[a symmetry test for piezoelectricity] Na₂ZrTeO₆ (R3̄, rhombohedral): largest harvesting figure e31,f²/ε = 0.0 GPa, hydrostatic piezoelectric coefficient = 0.0 pC/N, largest piezoelectric shear coefficient = 0.0 pC/N, largest coupling of a shear thickness vibration = 0.0 %
[r²SCAN] Rb2W4O13 (Cmm2): largest harvesting figure e31,f²/ε = 15.8 GPa
[a symmetry test for piezoelectricity] LiSrBr₃ (P6₃/mmc, hexagonal): largest harvesting figure e31,f²/ε = 0.0 GPa, hydrostatic piezoelectric coefficient = 0.0 pC/N, largest piezoelectric shear coefficient = 0.0 pC/N, largest coupling of a shear thickness vibration = 0.0 %
[a symmetry test for piezoelectricity] Na₄Mg₅Se₅Cl₄ (Pmmn, orthorhombic): largest harvesting figure e31,f²/ε = 0.0 GPa, hydrostatic piezoelectric coefficient = 0.0 pC/N, largest piezoelectric shear coefficient = 0.0 pC/N, largest coupling of a shear thickness vibration = 0.0 %
[a symmetry test for piezoelectricity] lanthanum fluoride selenide (P6₃/mmc, hexagonal): largest harvesting figure e31,f²/ε = 0.0 GPa, hydrostatic piezoelectric coefficient = 0.0 pC/N, largest piezoelectric shear coefficient = 0.0 pC/N, largest coupling of a shear thickness vibration = 0.0 %
[a symmetry test for piezoelectricity] Ca2ScNbO6 (C2/m): largest harvesting figure e31,f²/ε = 0.0 GPa, hydrostatic piezoelectric coefficient = 0.0 pC/N, largest piezoelectric shear coefficient = 0.0 pC/N, largest coupling of a shear thickness vibration = 0.0 %
[a symmetry test for piezoelectricity] TiSnO₄ (Cmmm, orthorhombic): largest harvesting figure e31,f²/ε = 0.0 GPa, hydrostatic piezoelectric coefficient = 0.0 pC/N, largest piezoelectric shear coefficient = 0.0 pC/N, largest coupling of a shear thickness vibration = 0.0 %
[a symmetry test for piezoelectricity] rubidium hydride (P6₃/mmc, hexagonal): largest harvesting figure e31,f²/ε = 0.0 GPa, hydrostatic piezoelectric coefficient = 0.0 pC/N, largest piezoelectric shear coefficient = 0.0 pC/N, largest coupling of a shear thickness vibration = 0.0 %
[a symmetry test for piezoelectricity] A-type praseodymium(III) oxide (P3̄m1, trigonal): largest harvesting figure e31,f²/ε = 0.0 GPa, hydrostatic piezoelectric coefficient = 0.0 pC/N, largest piezoelectric shear coefficient = 0.0 pC/N, largest coupling of a shear thickness vibration = 0.0 %
[a symmetry test for piezoelectricity] Ba₂Ta₂O₇ (Cmcm, orthorhombic): largest harvesting figure e31,f²/ε = 0.0 GPa, hydrostatic piezoelectric coefficient = 0.0 pC/N, largest piezoelectric shear coefficient = 0.0 pC/N, largest coupling of a shear thickness vibration = 0.0 %